Simulation summary

According to DFT (r2SCAN), hexagonal trisilicon tetranitride in P6_3/m (β-Si3N4-type structure, in hydrostatic tension) has a shortest Si–N bond length at peak stress among bonds present in the unstrained crystal of 1.93 angstrom and a length of the longest original Si–N bond at the stress maximum of 2.01 angstrom.

According to ωB97X-D3(BJ), gaseous Si(NMe2)2(OH)⁻ (singlet, anion of: bis(dimethylamido)(hydroxo)silicon) has a shortest distance from the central silicon atom to a ligand nitrogen atom of 1.810 angstrom, a longest center-to-ligand Si–N distance of 1.853 angstrom, an internuclear separation R(Si–O) of 1.742 angstrom, a N-Si-N bond angle of 95 deg, a N-Si-O bond angle (min.) of 95 deg and a maximum N–Si–O valence angle of 104 deg.

According to ωB97X-D3(BJ), gaseous Si(NMe2)3⁻ (singlet, anion of: tris(dimethylamido)silicon) has a shortest distance from the central silicon atom to a ligand nitrogen atom of 1.817 angstrom, a longest center-to-ligand Si–N distance of 1.841 angstrom, a narrowest N–Si–N angle of 95 deg and a maximum N–Si–N valence angle of 107 deg.

At the PBE0-D3(BJ) level, gaseous Si(NMe2)3(OEt) shows a smallest Si-N interatomic distance, central atom to ligand of 1.708 angstrom, a longest Si-N bond length, centre to ligand of 1.718 angstrom, a Si-O internuclear separation (center-ligand) of 1.647 angstrom, an intrinsic atomic orbital partial charge on the central silicon of 1.56 e and a central-atom Si charge from Bader charge analysis of 3.18 e.